Simulation summary

Crystal & Symmetry & Functional & Result \\
\hline
V6O11 & Cmcm & r2SCAN+U & first-neighbor distance r(V–O) 1.70 angstrom \\
monoclinic Sc$_3$SiSe & P2$_1$/m & r²SCAN & first-neighbor distance r(Sc–Se) 2.68 angstrom; first-neighbor distance r(Sc–Si) 2.76 angstrom \\
NaLaTe2O8 & I-4 & r²SCAN & first-neighbor distance r(Te–O) 1.83 angstrom; first-neighbor distance r(La–O) 2.50 angstrom; first-neighbor distance r(Na–O) 2.54 angstrom \\
TaNbSi4 & C2/m & r²SCAN & d$_{NN}$(Si–Si) 2.67 angstrom; first-neighbor distance r(Nb–Si) 2.69 angstrom; first-neighbor distance r(Ta–Si) 2.69 angstrom \\
orthorhombic Sr$_4$Pt$_3$P & Pmm2 & r²SCAN & first-neighbor distance r(Pt–P) 2.40 angstrom; d$_{NN}$(Pt–Pt) 2.76 angstrom; first-neighbor distance r(Sr–Pt) 3.00 angstrom; first-neighbor distance r(Sr–P) 3.03 angstrom \\
NiZr4S8 & C2/m & r²SCAN & first-neighbor distance r(Ni–S) 2.45 angstrom; first-neighbor distance r(Zr–S) 2.52 angstrom \\
hexagonal Zr$_3$CoAl$_3$Si$_2$ & P$\bar{6}$2m & r²SCAN & first-neighbor distance r(Co–Al) 2.50 angstrom; first-neighbor distance r(Al–Si) 2.59 angstrom; first-neighbor distance r(Zr–Co) 2.63 angstrom \\
C11H24N2O4 & P1 & r2SCAN+rVV10 & first-neighbor distance r(H–N) 1.03 angstrom; first-neighbor distance r(C–H) 1.09 angstrom; first-neighbor distance r(C–O) 1.26 angstrom \\
monoclinic Ca$_5$YTe$_6$ & C2/m & r2SCAN+rVV10 & first-neighbor distance r(Y–Te) 3.11 angstrom; first-neighbor distance r(Ca–Te) 3.14 angstrom \\
LaPtAgSn2 & P4/nmm & r²SCAN & first-neighbor distance r(Pt–Sn) 2.62 angstrom; first-neighbor distance r(Ag–Sn) 2.79 angstrom; first-neighbor distance r(La–Sn) 3.49 angstrom \\
monoclinic Ca$_2$MgPtO$_6$ & C2/m & r²SCAN & first-neighbor distance r(Pt–O) 1.94 angstrom; first-neighbor distance r(Mg–O) 2.03 angstrom; first-neighbor distance r(Ca–O) 2.31 angstrom \\
orthorhombic Fr$_2$PdO$_2$ & Immm & r²SCAN & first-neighbor distance r(Pd–O) 2.13 angstrom; first-neighbor distance r(Fr–O) 3.14 angstrom \\